Computed values

tetragonal Be2OsRe3Zr3(100) surface [P4_322] by r2SCAN meta-GGA -> surface energy 2.50 J m⁻²
film of hexagonal Mn5Ge3(0001) on hexagonal InN(0001)B, lattice match 2 by r²SCAN+rVV10 (remark: this method failed a lab check: work of separation) -> work per unit area to separate the interface into two free surfaces 2.81 J m⁻²
B1 LiF(100)/tetragonal GeO2(100) heterointerface by r²SCAN+rVV10 with HSE06 band edges -> VBO (LiF relative to GeO2) -2.46 eV, CBO (LiF relative to GeO2) 5.64 eV
bilayer ZrGeTe by r²SCAN+rVV10 (remark: this method failed a lab check: work of separation) -> energy per unit area required to separate the layers 0.478 J m⁻²
Ir contact to BeTe(001) by r2SCAN meta-GGA -> energy per unit interface area 1.33 J m⁻²
orthorhombic YF3(101)/hexagonal CdSe(11-20) heterointerface by r²SCAN+rVV10 with HSE06 band edges -> VBO (YF3 relative to CdSe) -5.11 eV, CBO (YF3 relative to CdSe) 3.74 eV
film of α-W(110) on trigonal Pr2O2S(0001) by r²SCAN+rVV10 (remark: this method failed a lab check: work of separation) -> work per unit area to separate the interface into two free surfaces 1.76 J m⁻²
Fm-3m PbF2(110) on Imma MgB7(010) by r²SCAN+rVV10 with HSE06 band edges -> VBO (PbF2 relative to MgB7) -3.16 eV, CBO (PbF2 relative to MgB7) 0.116 eV
Pu2C3-type Y2C3(100) deposited on cubic ZnS(100) by r²SCAN+rVV10 with HSE06 band edges (remark: this method failed a lab check: a barrier's change between two metals on one substrate) -> Φ_Bn 1.30 eV, Φ_Bp 2.10 eV
PtSeS/ZrSSe heterobilayer by r²SCAN+rVV10 -> binding energy between the layers 14.4 meV/Å², vertical distance between the layers 3.34 angstrom, interface dipole 0.00954 eV
cubic MgS(100)/spinel MgSc2S4(100) heterointerface, lattice match 3 by r²SCAN+rVV10 with HSE06 band edges -> VBO (MgS relative to MgSc2S4) 0.873 eV, CBO (MgS relative to MgSc2S4) 2.10 eV
film of tetragonal Ti5Si4(100) on tetragonal MgF2(110) by r²SCAN+rVV10 -> closest atomic contact across the interface 2.06 angstrom, interface dipole 0.356 eV